DFT results

intermetallic Y2ScAu in Imm2, orthorhombic / SCAN+rVV10 / density of states within about 0.2 eV of the Fermi level 0.830 states/eV per atom / mean Fermi velocity 3.144 10⁵ m/s
Nb3W3Mo2 in Immm / GGA-PBEsol / density of states within about 0.2 eV of the Fermi level 0.480 states/eV per atom / shear modulus (Hill average) 106.6 GPa / Young's modulus (Hill average) 281.2 GPa / Poisson's ratio (Hill average) 0.320 / longitudinal speed of sound in a polycrystal 5.532 km/s / transverse speed of sound in a polycrystal 2.848 km/s